Simulation summary

crystal & method & electronic DOS in a window of about ±0.4 eV centered on the Fermi energy [states/eV per atom] \\
\hline
α-Ti3C2Si & LAK & 0.299 \\